{"formula": "ScPd₃Au₃ intermetallic", "sg": "R-3", "case": "(10-11) face, 11.8 Å film", "xc": "PET-MAD-S 1.6 (machine-learned potential)", "surface energy [J/m2]": 1.38}